DFT results

compound, symmetry, system, functional, maximum first-shell Pt–neighbour separation r_max [Å], lattice strain Δd/d0 of the (001) planes [%]
Pd3PtGe4, No. 6, -1% biaxial strain in the (001) plane, PBEsol, 2.976, 1.243